DFT-r2SCAN gives titanium diselenide (TiSe₂) (I4₁/amd) (remark: doubtful) an electronic DOS in a window of about ±0.2 eV centered on the Fermi energy of 0.222 states/eV per atom. DFT-PBE gives NbTiMo₂ (Cmmm) an electronic DOS in a window of about ±0.2 eV centered on the Fermi energy of 1.089 states/eV per atom and a mean Fermi speed of 3.800 10⁵ m/s. DFT-r2SCAN predicts that AuIn₂ (Fm3̄m) has an electronic DOS in a window of about ±0.2 eV centered on the Fermi energy of 0.335 states/eV per atom, a mean Fermi speed of 11.89 10⁵ m/s, an unscreened plasma energy averaged over polarisation directions of 7.567 eV and a product of resistivity and electron mean free path, averaged over directions of 11.08 10⁻¹⁶ Ω m². r²SCAN+D3(BJ) gives ordered In₀.₅Ga₀.₅P₀.₅Sb₀.₅ (P4mm) an electronic DOS in a window of about ±0.2 eV centered on the Fermi energy of 0.326 states/eV per atom and a mean Fermi speed of 8.824 10⁵ m/s. PBE+SOC predicts that W₂Mo (I4/mmm) has an electronic DOS in a window of about ±0.2 eV centered on the Fermi energy of 0.494 states/eV per atom and a mean Fermi speed of 7.026 10⁵ m/s. DFT-r2SCAN predicts that RuCoSi₂ (P4/mmm) has an electronic DOS in a window of about ±0.2 eV centered on the Fermi energy of 0.427 states/eV per atom and a mean Fermi speed of 4.025 10⁵ m/s. DFT (LDA) predicts that ScCuAs₂ (P4/nmm) has an electronic DOS in a window of about ±0.2 eV centered on the Fermi energy of 0.281 states/eV per atom. TPSS gives TiAgAl₂ (P3m1) an electronic DOS in a window of about ±0.2 eV centered on the Fermi energy of 0.924 states/eV per atom and a mean Fermi speed of 2.363 10⁵ m/s. DFT-PBEsol predicts that Cu3Ni (P-6m2) (on the lattice of Ru3Ni) has an electronic DOS in a window of about ±0.2 eV centered on the Fermi energy of 0.637 states/eV per atom and a mean Fermi speed of 4.609 10⁵ m/s. DFT (LDA) gives ScAuSn (P6₃/mmc) an electronic DOS in a window of about ±0.2 eV centered on the Fermi energy of 0.834 states/eV per atom. WC predicts that Au₂CuIn (P3m1) (remark: doubtful) has an electronic DOS in a window of about ±0.2 eV centered on the Fermi energy of 0.251 states/eV per atom. DFT-PBEsol gives LiPdGa₂ (Fm3̄m) (in the unit cell of LiPdAl₂) an electronic DOS in a window of about ±0.2 eV centered on the Fermi energy of 0.214 states/eV per atom and a mean Fermi speed of 10.95 10⁵ m/s.